Computed values

According to r²SCAN, triclinic Sc4Hf3O12 in P-1 has an electronic permittivity of 4.47, an ionic permittivity of 19.1, a refractive index of 2.11, a birefringence of 0.032, a reflectance below the gap of 0.128 and an electronic polarisability of 28.2 Å³ per formula unit.

At the r²SCAN level, monoclinic Mg2Si5N8 in Cc (at 600 K) shows a frequency below which heat is carried in 100 nm grains (50%) of 100 cm-1 and a frequency below which heat is carried in 100 nm grains (90%) of 571 cm-1.